Computed values

Within HSE, rhombohedral Hf3Ru4Zn in R-3m (biaxially strained by +1% in the (0001) plane) is found to have a calculated bandgap energy of 0.00 eV.
monoclinic CaV2O2F8 in C2/m (under 1 GPa) was studied in r2SCANh, where its calculated bandgap energy equals 4.43 eV.
rhombohedral In3GaTe2Se2 in R3m (biaxially strained by -1.2% in the (0001) plane) was studied in HSE06+D3, where its calculated bandgap energy equals 0.80 eV.
hexagonal VSe (vanadium monoselenide) in P6_3/mmc (uniaxial [1-100] strain of +0.8%) was studied in HSE (remark: not the ground state; doubtful), where its calculated bandgap energy equals 1.15 eV.